According to r²SCAN, the He–vacancy complex in cubic Cu (copper) (Fm-3m, #225) (nearest neighbors of He: 12 Cu) has a d_min(He-Cu) of 2.56 Å and a distance from He to the nearest ideal Cu lattice site (vacant) of 0.00 Å.